DFT results

1. ordered Mg$_{0.75}$Zn$_{0.25}$Se (Pmn2$_{1}$, No. 31), temperature: 900, bands: hse06, doping: 19: Boltzmann transport with scattering in proportion to the density of states (r2SCAN's bands fitted to HSE06's, with spin-orbit coupling) n-type Seebeck coefficient S (10¹⁹ cm⁻³, 900 K, DOS-proportional scattering) -185 μV K⁻¹, thermoelectric power for 10¹⁹ holes/cm³ at 900 K in the DOS scattering model 450 μV K⁻¹
2. perovskite SrBiO$_{3}$, temperature: 900, bands: hse06, doping: 19: Boltzmann transport with scattering in proportion to the density of states (r2SCAN's bands fitted to HSE06's, with spin-orbit coupling) n-type Seebeck coefficient S (10¹⁹ cm⁻³, 900 K, DOS-proportional scattering) -266 μV K⁻¹, thermoelectric power for 10¹⁹ holes/cm³ at 900 K in the DOS scattering model 517 μV K⁻¹
3. Li$_{2}$SrSiO$_{4}$ (P3$_{1}$21, No. 152), temperature: 900, bands: hse06, doping: 19: Boltzmann transport with scattering in proportion to the density of states (r2SCAN's bands fitted to HSE06's, with spin-orbit coupling) n-type Seebeck coefficient S (10¹⁹ cm⁻³, 900 K, DOS-proportional scattering) -329 μV K⁻¹, thermoelectric power for 10¹⁹ holes/cm³ at 900 K in the DOS scattering model 628 μV K⁻¹
4. Ba$_{3}$GaN$_{3}$ (P6$_{3}$/m, No. 176), temperature: 900, bands: hse06, doping: 19: Boltzmann transport with scattering in proportion to the density of states (r2SCAN's bands fitted to HSE06's, with spin-orbit coupling) n-type Seebeck coefficient S (10¹⁹ cm⁻³, 900 K, DOS-proportional scattering) -239 μV K⁻¹, thermoelectric power for 10¹⁹ holes/cm³ at 900 K in the DOS scattering model 509 μV K⁻¹
5. La2ZnO4 (Pnma), temperature: 900, bands: hse06, doping: 19: Boltzmann transport with scattering in proportion to the density of states (r2SCAN's bands fitted to HSE06's, with spin-orbit coupling) n-type Seebeck coefficient S (10¹⁹ cm⁻³, 900 K, DOS-proportional scattering) -315 μV K⁻¹, thermoelectric power for 10¹⁹ holes/cm³ at 900 K in the DOS scattering model 568 μV K⁻¹
6. BaCuCl$_{3}$ (P2$_{1}$/c, No. 14), temperature: 900, bands: hse06, doping: 19: Boltzmann transport with scattering in proportion to the density of states (r2SCAN's bands fitted to HSE06's, with spin-orbit coupling) n-type Seebeck coefficient S (10¹⁹ cm⁻³, 900 K, DOS-proportional scattering) -328 μV K⁻¹, thermoelectric power for 10¹⁹ holes/cm³ at 900 K in the DOS scattering model 590 μV K⁻¹
7. La$_{4}$In$_{4}$O$_{11}$ (P1, No. 1), temperature: 900, bands: hse06, doping: 19: Boltzmann transport with scattering in proportion to the density of states (r2SCAN's bands fitted to HSE06's, with spin-orbit coupling) n-type Seebeck coefficient S (10¹⁹ cm⁻³, 900 K, DOS-proportional scattering) -427 μV K⁻¹, thermoelectric power for 10¹⁹ holes/cm³ at 900 K in the DOS scattering model 409 μV K⁻¹
8. Ga$_{2}$SiTe (I-42d, No. 122), temperature: 900, bands: hse06, doping: 19: Boltzmann transport with scattering in proportion to the density of states (r2SCAN's bands fitted to HSE06's, with spin-orbit coupling) n-type Seebeck coefficient S (10¹⁹ cm⁻³, 900 K, DOS-proportional scattering) -415 μV K⁻¹, thermoelectric power for 10¹⁹ holes/cm³ at 900 K in the DOS scattering model 289 μV K⁻¹